Calculated properties

r²SCAN+U gives orthorhombic FrFePO4·6H2O (space group Imm2) a paramagnetic Curie temperature θp of -0.31 K.
r2SCAN gives tetragonal Ti5VIr2 (space group P-4m2) a paramagnetic Curie temperature θp of -23 K.
r2SCAN predicts that monoclinic Ag2SnF7 (space group C2/c) has a paramagnetic Curie temperature θp of 303 K.
r²SCAN+U predicts that rhombohedral BaMnF6 (space group R-3m) has a paramagnetic Curie temperature θp of -1.2 K.